{"compound": "AuBa₂Sb", "space_group": "P4/mmm, No. 123", "system": "strontium atom occupying a barium lattice site (Sr_{Ba}), 6.25% Sr-doped", "method": "HISS", "density of electronic states g(E) within roughly 0.4 eV on either side of the Fermi level [states/eV per atom]": 0.256}
{"compound": "B2 AlRh", "method": "DFT-PBEsol", "density of electronic states g(E) within roughly 0.4 eV on either side of the Fermi level [states/eV per atom]": 0.333}
{"compound": "YScSb2", "space_group": "R-3m", "system": "Ge substituting for Sb, 1 in 14", "method": "DFT-r2SCAN", "density of electronic states g(E) within roughly 0.4 eV on either side of the Fermi level [states/eV per atom]": 0.174}
{"compound": "Pd₃SiSr", "space_group": "P4/nmm, No. 129", "system": "neutral strontium vacancy (V_{Sr}), 40-atom host supercell", "method": "DFT-r2SCAN", "density of electronic states g(E) within roughly 0.4 eV on either side of the Fermi level [states/eV per atom]": 0.399}
{"compound": "Bi₃Ca₂Zn₂", "space_group": "P1̄, No. 2", "system": "lead atom occupying a bismuth lattice site (Pb_{Bi}) (next to 1 Bi, 6 Ca and 1 Zn), sublattice concentration 1/12", "method": "DFT-HSE06", "density of electronic states g(E) within roughly 0.4 eV on either side of the Fermi level [states/eV per atom]": 0.134}
{"compound": "Co₃MnNi₆", "space_group": "P2₁/m, No. 11", "method": "DFT-PBEsol", "density of electronic states g(E) within roughly 0.4 eV on either side of the Fermi level [states/eV per atom]": 1.157, "spin polarisation of the electronic states near the Fermi level [%]": -47.29, "maximum spin magnetic moment on a single atom [μB]": 2.996}
{"compound": "IrLa₆Te₂", "space_group": "P6̄2m, No. 189", "method": "DFT-HSE06", "density of electronic states g(E) within roughly 0.4 eV on either side of the Fermi level [states/eV per atom]": 0.779, "G_VRH [GPa]": 27.33, "VRH Young's modulus [GPa]": 69.76, "C11 [GPa]": 83.74, "C12 [GPa]": 41.29, "C13 [GPa]": 31.12}
{"compound": "GaMgZn", "space_group": "P6̄m2, No. 187", "method": "HISS", "density of electronic states g(E) within roughly 0.4 eV on either side of the Fermi level [states/eV per atom]": 0.248}
{"compound": "In7Sn5", "space_group": "Pmm2", "system": "Al substituting for Sn (next to 6 In and 6 Sn), 20% Al", "method": "r²SCAN+SOC", "remark": "doubtful", "density of electronic states g(E) within roughly 0.4 eV on either side of the Fermi level [states/eV per atom]": 0.434}
{"compound": "BNi₆Si₂", "space_group": "P31m, No. 157", "system": "neutral nickel vacancy (V_{Ni}) (12-fold site), 27-atom host supercell", "method": "DFT (LDA)", "density of electronic states g(E) within roughly 0.4 eV on either side of the Fermi level [states/eV per atom]": 0.480}
{"compound": "IrMg₃Pt₂Y₃", "space_group": "P31m, No. 157", "system": "neutral platinum on the magnesium site (Pt_{Mg}), 27-atom host supercell", "method": "DFT-r2SCAN", "density of electronic states g(E) within roughly 0.4 eV on either side of the Fermi level [states/eV per atom]": 0.584}
{"compound": "PdPtCo2Ge2", "space_group": "P4mm", "system": "neutral Co-on-Pd antisite, 24-atom cell", "method": "DFT-r2SCAN", "density of electronic states g(E) within roughly 0.4 eV on either side of the Fermi level [states/eV per atom]": 0.509, "spin polarisation of the electronic states near the Fermi level [%]": -51.58, "net spin magnetic moment per cell [μB]": 8.44, "maximum spin magnetic moment on a single atom [μB]": 1.498}
{"compound": "Ti3GaN2", "space_group": "P63/mmc", "method": "r²SCAN+rVV10", "density of electronic states g(E) within roughly 0.4 eV on either side of the Fermi level [states/eV per atom]": 0.465}
{"compound": "GaOSc₃", "space_group": "P6₃/mmc, No. 194", "method": "optB88-vdW", "density of electronic states g(E) within roughly 0.4 eV on either side of the Fermi level [states/eV per atom]": 0.808}
{"compound": "Rh₅Ru₄", "space_group": "I4/mmm, No. 139", "system": "neutral rhodium vacancy (V_{Rh}) (next to 6 Rh and 6 Ru), 27-atom host supercell", "method": "mBEEF", "density of electronic states g(E) within roughly 0.4 eV on either side of the Fermi level [states/eV per atom]": 1.032}
{"compound": "Si₆Ti₉V", "space_group": "P312, No. 149", "system": "neutral vanadium self-interstitial, 32-atom host supercell", "method": "HSE12s", "density of electronic states g(E) within roughly 0.4 eV on either side of the Fermi level [states/eV per atom]": 0.442}
{"compound": "FeTaTi₂", "space_group": "P4/mmm, No. 123", "system": "neutral carbon at an interstitial site (Cᵢ), 32-atom host supercell", "method": "DFT-PBEsol", "density of electronic states g(E) within roughly 0.4 eV on either side of the Fermi level [states/eV per atom]": 0.803}
{"compound": "A15 PdV₃", "system": "titanium atom occupying a vanadium lattice site (Ti_{V}), sublattice concentration 1/24", "method": "DFT-HSE06", "density of electronic states g(E) within roughly 0.4 eV on either side of the Fermi level [states/eV per atom]": 0.839}
{"compound": "CaRhGe2", "space_group": "C2/m", "system": "neutral Ge-on-Rh antisite, 32-atom cell", "method": "HISS", "density of electronic states g(E) within roughly 0.4 eV on either side of the Fermi level [states/eV per atom]": 0.290}
{"compound": "rock-salt PPu", "experiment": "ordered moment 0.77 μB (NaCl type, for Pu, neutron diffraction)", "method": "DFT (LDA)", "density of electronic states g(E) within roughly 0.4 eV on either side of the Fermi level [states/eV per atom]": 2.931, "spin polarisation of the electronic states near the Fermi level [%]": 92.15, "maximum spin magnetic moment on a single atom [μB]": 4.410}
{"compound": "C₂Hf₇N₂Ti", "space_group": "Pmm2, No. 25", "system": "tungsten atom occupying a hafnium lattice site (W_{Hf}) (site 4 of 5), sublattice concentration 1/21", "method": "r²SCAN+SOC", "density of electronic states g(E) within roughly 0.4 eV on either side of the Fermi level [states/eV per atom]": 0.431}
{"compound": "Al₅AsSe₂Te₂", "space_group": "Immm, No. 71", "method": "DFT-PBEsol", "density of electronic states g(E) within roughly 0.4 eV on either side of the Fermi level [states/eV per atom]": 0.334, "G_VRH [GPa]": 26.95, "VRH Young's modulus [GPa]": 70.99, "largest normal-mode wavenumber at the simulation cell's Brillouin-zone center [cm⁻¹]": 274.4, "Poisson's ratio (Voigt–Reuss–Hill average)": 0.317, "longitudinal wave speed cL in a polycrystal [km s⁻¹]": 4.540}
{"compound": "Pd2Au3In", "space_group": "Fddd", "system": "Ga substituting for In, 25% Ga", "method": "r²SCAN+SOC", "density of electronic states g(E) within roughly 0.4 eV on either side of the Fermi level [states/eV per atom]": 0.341}
{"compound": "Pt₂Se₇TeTi₂", "space_group": "Pm, No. 6", "method": "rVV10", "density of electronic states g(E) within roughly 0.4 eV on either side of the Fermi level [states/eV per atom]": 0.449}
{"compound": "S₂Ta", "system": "sheet", "method": "DFT (LDA)", "density of electronic states g(E) within roughly 0.4 eV on either side of the Fermi level [states/eV per atom]": 0.449}
{"compound": "Heusler AlCo₂Nb", "system": "neutral hydrogen at an interstitial site (Hᵢ), 32-atom host supercell", "method": "DFT (LDA)", "density of electronic states g(E) within roughly 0.4 eV on either side of the Fermi level [states/eV per atom]": 0.776, "spin polarisation of the electronic states near the Fermi level [%]": -7.17, "net spin magnetic moment per cell [μB]": 13.04, "maximum spin magnetic moment on a single atom [μB]": 0.859}
{"compound": "As2Rb3", "space_group": "C2/c", "system": "K incorporated on the Rb sublattice (10-fold site), on 1 of 18 sublattice sites", "method": "DFT-PBEsol", "density of electronic states g(E) within roughly 0.4 eV on either side of the Fermi level [states/eV per atom]": 0.815}
{"compound": "OTa", "space_group": "Pm3̄m, No. 221", "system": "antimony atom occupying a tantalum lattice site (Sb_{Ta}), sublattice concentration 1/12", "method": "DFT-HSE06", "remark": "doubtful: the average over energy may be far from the value at the Fermi level itself, and can even change the other way", "density of electronic states g(E) within roughly 0.4 eV on either side of the Fermi level [states/eV per atom]": 0.192}
{"compound": "LaMn7O12", "space_group": "Im-3", "system": "neutral O vacancy, 40-atom cell", "method": "r²SCAN+rVV10", "density of electronic states g(E) within roughly 0.4 eV on either side of the Fermi level [states/eV per atom]": 0.180, "spin polarisation of the electronic states near the Fermi level [%]": 81.77, "net spin magnetic moment per cell [μB]": 56, "maximum spin magnetic moment on a single atom [μB]": 3.940}
{"compound": "TaTiW₁₄", "space_group": "Cmmm, No. 65", "method": "DFT-r2SCAN", "density of electronic states g(E) within roughly 0.4 eV on either side of the Fermi level [states/eV per atom]": 0.385}
{"compound": "C15 Co₂Nb", "system": "hafnium atom occupying a cobalt lattice site (Hf_{Co}), sublattice concentration 1/16", "method": "DFT-r2SCAN", "density of electronic states g(E) within roughly 0.4 eV on either side of the Fermi level [states/eV per atom]": 1.370}
{"compound": "AlCTaZr", "space_group": "Imm2, No. 44", "method": "DFT (LDA)", "density of electronic states g(E) within roughly 0.4 eV on either side of the Fermi level [states/eV per atom]": 0.334}